| Compound | Symmetry | Functional | Calculated VBM–CBM gap [eV] |
|---|---|---|---|
| Ba2AgSb | Fm-3m | sX-LDA | 0.30 |